r2SCAN run on AgZn4Al (space group C2/c) finished: interband ε2 at 0.5 eV = 49, interband ε2 at 0.75 eV = 38, interband ε2 at 1 eV = 39, interband ε2 at 1.25 eV = 43, interband ε2 at 1.5 eV = 41, interband ε2 at 2 eV = 39
HSE06 run on PdF3 (space group P321) finished: CBM effective mass = 0.93 m_0
r2SCAN run on RhPd5In2 (space group Pbam) finished: free-carrier plasma energy without interband screening = 3.83 eV, smallest eigenvalue of the unscreened plasma frequency tensor = 3.57 eV, Q_LSP (−ε′/ε″) at 633 nm = 0.45, αs (opaque sample) = 34 %, visible transmittance T_vis at a film thickness of 10 nm = 21 %, spectral width of the indefinite-permittivity range = 0.00 eV
r2SCAN run on InGa14Bi (space group Amm2) finished: average partial charge on indium by Bader partitioning = 0.22 e, average partial charge on gallium by Bader partitioning = -0.01 e, average partial charge on bismuth by Bader partitioning = -0.11 e
r2SCAN run on LaMg7Ag5 (space group Imm2) finished: N(EF) = 0.54 per eV per atom
r2SCAN run on Y3Ni4Ge2Si2 (space group Immm) finished: Y 4d orbital occupancy per atom = 2.3, occupied Y 4d band center relative to the Fermi level = -2.74 eV, Ni 3d orbital occupancy per atom = 8.9, occupied Ni 3d band center relative to the Fermi level = -1.94 eV, Ge 4s orbital occupancy per atom = 1.3, occupied Ge 4s band center relative to the Fermi level = -8.65 eV
r2SCAN run on Hf4InAlC2 (space group P-6m2) finished: N(EF) including spin-orbit coupling = 0.25 per eV per atom
r2SCAN+U run on CdPu4O12 (space group C2/m) finished: saturation magnetic polarisation Js = 0.42 T